Computed values

Crystal	Space group	Functional	Remark	E_mix (ref. AlSc2InN4 and AlSc2GaN4, both P2/m) [meV atom⁻¹]
Al3Ga2InN12Sc6	P-1	r2SCAN+rVV10	doubtful: it includes the strain energy of another functional's geometry	7.260